Calculated properties

polar orthorhombic (Pca21) Hf0.5Zr0.5O2 with Ce on 12.5% of the cation sites, in-plane lattice fixed to the polar phase's (111) plane at +2% biaxial strain, most stable orientation of this phase, one Hf14Zr14Ce4O64 special quasirandom structure
functional: r2SCAN+rVV10
average effective coordination number of Ce: 6.7
average bond distance of Ce to its bonded neighbors: 2.282 angstrom
average effective coordination number of Hf: 6.7
average bond distance of Hf to its bonded neighbors: 2.147 angstrom
average effective coordination number of Zr: 6.6
average bond distance of Zr to its bonded neighbors: 2.156 angstrom

Si,Ce-codoped polar orthorhombic Hf0.5Zr0.5O2 (Pca2₁) with 6.25% Si and 6.25% Ce on the cation sites, fully relaxed Hf14Zr14Si2Ce2O64 supercell, one special quasi-random structure
functional: r2SCAN+rVV10
average effective coordination number of Ce: 6.6
average bond distance of Ce to its bonded neighbors: 2.259 angstrom
average effective coordination number of O: 3.0
average bond distance of O to its bonded neighbors: 2.081 angstrom